DFT results

When Cl at the (11-21)[1-100] symmetric tilt grain boundary in hcp Ru (1.19 solute atoms per nm²) is calculated with RPBE (remark: the same calculation in r2SCAN missed its lab check), the segregation energy from its most stable site in bulk Ru (negative if bound) (most stable site) is -1.00 eV.